Task: estimate the r2SCAN result for a Ga atom (bonded to 4 O; 3.15 Å from the defect) at interstitial H (charge +1; as a hydroxyl; nearest metals Zn at 2.5 Å, Zn at 2.5 Å, In at 2.6 Å, Zn at 2.7 Å and Ga at 3.1 Å) in a-InGaZnO4 (remark: not checked against measurements; a learned potential made the glass; includes a lasting rearrangement of the glass; without the cell's charged background, about 0.2 eV higher per unit of positive charge; with the core hole its sign may differ).
Answer: initial-state Ga 1s binding-energy shift (relative to its element's mean in the defect-free film) -0.05 eV and initial-state Ga 1s binding-energy shift (relative to the same atom without the defect) 0.00 eV